Si5H12 on α-cristobalite SiO2(101) with 4.9 single silanols per nm², molecular adsorbate, areal density 0.61 nm⁻²; RPBE-D3//r2SCAN+rVV10 (remark: the same calculation in r2SCAN+rVV10 missed its lab check); adsorption energy (negative if bound): -0.49 eV